compound; space group; system; method; remark; result
GaAl3N2P2; P3m1; -; LDA; without LO-TO splitting; highest-frequency Γ mode without LO–TO splitting 699 1/cm
PdNa2ClBr3; Amm2; -; M06; -; calculated band gap E_g 2.9 eV
CuRhTa4; Cmmm; -; r2SCAN+SOC; -; electronic density of states near the Fermi level (within about 0.2 eV) 0.917 states/eV per atom
TiRuRhMg; F-43m; -; PBEsol; -; "lowest Γ-point phonon frequency excluding acoustic modes (imaginary reported as negative) 182.7 1/cm; electron-phonon coupling constant λ 0.306; 300 K electron mean free path 8.328 nm"
MoPt2-type Pt2W; -; at 12 gigapascals; EAM (force field); -; volume per atom 15 Å³/atom
ScCdAsSe; R3m; -; PBEsol; doubtful: it relaxed to a cell whose proportions differ from the given one's by over 8%; "ε_∞ (isotropic average) 8.151; long-wavelength index of refraction (isotropic average) 2.855; double refraction (n_e − n_o) 0.175"
ordered Bi2Se0.5Te2.5; R-3m; -; r2SCAN+rVV10; -; "volumetric mass density 7.598 g cm⁻³; mean nearest-neighbor separation 3.077 Å; unit-cell edge length a 4.347 Å; cell length c 62.21 Å; average nearest-neighbor distance at the 6-coordinate Bi site 3.113 Å"
SnCoSm3; Pm-3m; -; PET-OMat-S (machine-learned potential); -; heat of formation -0.3 eV atom⁻¹
Ag4Ru; R-3m; -; HISS; -; calculated band gap E_g 0.0 eV
ZnHgCdS3; Cm; -; r2SCAN; -; "volumetric mass density 5.600 g cm⁻³; mean nearest-neighbor separation 2.407 Å; unit-cell edge length a 13.43 Å; unit-cell edge length b 4.022 Å; cell length c 5.764 Å; β (conventional cell) 115.3 deg"
CuBiO4; Cmmm; -; MGGAC; -; electronic density of states near the Fermi level (within about 0.2 eV) 0.393 states/eV per atom
ordered In0.5Al0.5Se; C2/c; -; rev-vdW-DF2; -; Γ-point frequency of the computational cell's topmost phonon branch 397.4 1/cm